Computed values

| Formula | Space group | Functional | Bulk elastic modulus [GPa] |
|---|---|---|---|
| intermetallic Mg$_4$NbRh$_4$Al | Cmmm | DFT (r2SCAN) | 100 |